Simulation summary

Calculations on Li3LaBi2 (P-3m1) ((0001) in-plane biaxial strain of +1%) with PBEsol (remark: doubtful: the gap is so narrow that the bands may be crossed or inverted) yield a calculated E_g of 0.08 eV.
With GW (G0W0 from PBEsol), we obtain for HfZr2SiO8 (Pmm2) a calculated lowest direct band-gap energy E_dir of 2.905 eV.
With GFN1-xTB (tight binding), we obtain for Ga2AlP3 (Cmc21) (ordered Cmc21 structure with 56% unlike-atom pairs) an E − E(Cmc21 order, 44% unlike pairs) of -7.486 meV per atom.
Calculations on HfTi3O8 (P2) with GW (G0W0 from PBEsol) yield a calculated lowest direct band-gap energy E_dir of 4.500 eV.